First-principles data

Task: estimate the hybrid DFT (HSE06) result for Pt4NiAg (110) [P4/mmm] (5.8 Å thick film).
Answer: net magnetization 0.42 μB per atom

Task: estimate the BEEF-vdW result for Co5Ni4Ag3 [Cm].
Answer: net magnetization 0.88 μB per atom

Q: What does DFT (LDA) give for Fe3Co2 (001) [I4/mmm] (7.0 Å thick film)?
A: The net magnetization is 2.39 μB per atom.

Q: What does PBEsol+U give for the (010) surface of HNiOCl [R3m] (9.7 Å film)?
A: The net magnetization is 0.50 μB per atom.